W (110), bare, reaction [C4H9N]H* + HfCl4 → [C4H9N]HfCl3* + HCl at a full inhibitor layer of butylamine (bound by BuNH2 → C4H10N* + ½ H2; 6.1 per nm²), less one molecule per cell,, 1.48 nm² cell, gas at 10 Pa / transition-state theory on r2SCAN+rVV10 (remark: not checked against measurements; from a constrained structure, not a true saddle; the top may be a constrained point on the way into the layer; with estimated vibrations) / Arrhenius activation energy for reaction from the adsorbed state (250 °C): 2.01 eV / log10 of the forward prefactor in s⁻¹ at 250 °C, with the adsorbed state as the initial state: 12.1 / log k (base 10, k in s⁻¹) for the surface reaction from the adsorbed state at 250 °C: -7.2 / log10 of the reaction probability at 250 °C: -20.6
diamond cubic silicon, $\mathrm{Bi_{Si}}$-$\mathrm{F_{i}}$ associate, charge 0, atom: Si with 1 F at 1.73 Å, 3 Si at 2.36 Å and 1 Bi at 2.75 Å, 1.7 Å from the defect / PBEsol ΔSCF on r2SCAN geometries (remark: such values missed their lab check; one k-point can split like atoms by about 0.3 eV; the frozen core may make Si's shifts 10 to 20% too large) / Si 2p core-level shift relative to the perfect crystal: 0.55 eV
AlP [F-43m], slip by 1/2[1-10] on (111), in the glide set / r2SCAN meta-GGA / length of the slip vector, b: 3.874 Å
oxidative addition reaction MoBr$_{4}$ + NH$_{3}$ → MoH(NH$_{2}$)Br$_{4}$ in the gas phase / ωB97X-D3(BJ) / entropy of reaction at 298 K and 1 bar: -153.1 J/(mol K) / zero-point energy difference (products minus reactants): 1.5 kJ/mol
SiOCl⁻ + OH channel of dissociative attachment to SiOCl(OH) in the gas phase / B2GP-PLYP-D3(BJ)//ωB97X-D3(BJ) (remark: not checked against measurements) / reaction threshold energy from thermochemistry at 0 K: 2.11 eV
hexagonal tantalum disilicide (TaSi$_{2}$) [#180], $\mathrm{C_{Si}}$ defect / r2SCAN + defect scattering theory (remark: not checked against measurements) / Δρ$_{0}$,avg/c in the dilute limit: 16.3 μΩ cm per at.% / dilute-limit defect resistivity per at.% for current along a: 19.3 μΩ cm per at.% / Δρ$_{0}$,c per at.% in the dilute limit: 10.4 μΩ cm per at.%
adsorbate-free InP(001) in the 2×4 mixed-dimer structure, neutral S atom on P's site, 2.77 nm² cell / RPBE//r2SCAN+rVV10 (remark: r2SCAN+rVV10 missed its lab check) / segregation energy from the seventh atomic layer to the top atomic layer (negative if favourable): -0.45 eV / segregation energy from the seventh atomic layer to the third atomic layer (negative if favourable): -0.46 eV
bare Cu(111), reaction [C4H9S]* + AlCl3 → Cl* + [C4H9S]AlCl2* at a full inhibitor layer of butanethiol (bound by BuSH → C4H9S* + ½ H2; 6.1 per nm²), less one molecule per cell,, 1.48 nm² cell, gas at 10 Pa / transition-state theory on rev-vdW-DF2//r2SCAN+rVV10 (remark: not checked against measurements; from a constrained structure, not a true saddle; the top may be a constrained point on the way into the layer; with estimated vibrations) / Arrhenius activation energy for reaction from the adsorbed state (250 °C): 0.38 eV / log k (base 10, k in s⁻¹) for the surface reaction from the adsorbed state at 250 °C: 8.4 / log10(k$_{rev}$/s⁻¹) at 250 °C: 5.1 / log10 of the forward turnover frequency in s⁻¹ at 250 °C, neglecting the reverse reaction: 0.1
α-cristobalite SiO2(101) with 4.9 single silanols per nm², surface O atom (bonded to Si, and to Si of the adsorbate; 0.4 Å below the adsorbate-free surface's top heavy atom) beside the adsorbed product of the step O-H* + Si(OEt)4 → O-Si(OEt)3* + EtOH, coverage 0.61 per nm² / HSE06 ΔSCF on r2SCAN+rVV10 geometries (remark: its lab check passed, but had no case like this; the product may have lower forms) / oxygen 1s ionisation energy referred to the adsorbate-free surface's vacuum level after calibration against a single measured line: 537.99 eV / ΔBE(O 1s) vs. the substrate peak: 0.04 eV
InGaZnO4 (R3m) with Si on 25% of the Ga sites (3.1×10²¹ cm⁻³), crystal with Ga and Zn in separate layers, periodic array of neutral dopants, at the undoped r2SCAN lattice, no spin-orbit coupling / r2SCAN meta-GGA (remark: not checked against measurements) / Fermi energy measured from the bottom of the conduction band in the dopant-free host with as many added electrons and a uniform neutralizing background: 1.997 eV
H-passivated Si(001)-2×1, except at the reaction site, with a single Ge atom in the closest non-bonded top-layer site of the same type, reaction Cl* + H* → HCl(g) (recombinative desorption) at the two atoms of one dimer (Si-Cl and Si-H), 2.36 nm² cell / HSE06-D3(BJ)//r2SCAN+rVV10 with a ωB97M-V cluster correction (remark: not checked against measurements) / energy of reaction to the separated products: 3.12 eV
amorphous indium zinc oxide with an atomic In:Zn ratio of 1:5, Zn atom (bonded to 4 O; 3.11 Å from the defect) at interstitial H (charge +1; as a hydroxyl; nearest metals Zn at 2.4 Å, In at 2.8 Å, Zn at 2.8 Å, Zn at 2.8 Å and In at 2.9 Å) / HSE06 on r2SCAN geometries (remark: such values missed their lab check; a learned potential made the glass; includes a lasting rearrangement of the glass) / electric quadrupole interaction constant C_Q(⁶⁷Zn): 23.8 MHz
breaking of the Si-N bond by HF$_{2}$⁻(aq) in SiN_x modeled as the cluster Si(NHSiH$_{3}$)$_{2}$F-NHSiH$_{3}$, 3 further explicit waters, etchant at 1 mol/L, associative path / ωB97M-V/SMD//B3LYP-D4 (remark: this method missed its lab check) / electronic energy change on forming the reactant complex from the isolated reactants: -34.2 kJ/mol / electronic energy of TS1 (Si–F bond formation) relative to the isolated reactants: -20.9 kJ/mol / electronic energy ΔE of the first intermediate (an adduct) with the separated reactants as zero: -62.1 kJ/mol / electronic energy of TS2 (2 H transfers) relative to the separated reactants: -41.6 kJ/mol / E$_{el}$(INT2, adduct) − E$_{el}$(separated reactants): -80.9 kJ/mol / ΔE(TS3, Si–N cleavage) relative to isolated reactants: -52.5 kJ/mol
In-Ga-Zn oxide (amorphous, 3:1:1 metal atomic ratio), O atom (neighbours In at 2.10 Å (which has 5 O), In at 2.12 Å (6 O), In at 2.12 Å (5 O); 2.23 Å from the defect) at an O vacancy (charge +2; the missing O was bonded to 3 In; nearest metals In at 2.2 Å, In at 2.2 Å, In at 2.7 Å, In at 3.4 Å and In at 3.6 Å), 1 eV broadening, energy scale calibrated to ZnO's measured peak / r2SCAN with half a core hole (remark: not checked against measurements; a learned potential made the glass; includes a lasting rearrangement of the glass) / σ$_{peak}$ (O K-edge absorption, 1st of 3 peaks): 1.38 Mb / maximum cross-section σ$_{max}$ of O K-edge absorption peak 2 of 3: 0.78 Mb / σ$_{peak}$ (O K-edge XAS, peak 3 of 3): 0.72 Mb
disordered RuO2 layer on Ru(0001), with 3.8 OH per nm² (a model of ruthenium's native oxide), reaction Hf(NMe2)4 → C8H23HfN4* + H* (by C-H scission; Hf(NMe2)4 = tetrakis(dimethylamido)hafnium), 1.57 nm² cell / rev-vdW-DF2//r2SCAN+rVV10 (remark: not checked against measurements; its electronic state is in doubt; one patch of a glass that a learned potential made; other bonds change too) / reaction energy from the separated reactants to the adsorbed products, with the surface annealed: -2.73 eV
the reaction CH3CH2OH* + F* → CH3CH2O* + HF* on Ru(0001) / optB88-vdW//rev-vdW-DF2 (remark: not checked against measurements) / surface reaction energy ΔE, each adsorbate in its own cell: 0.08 eV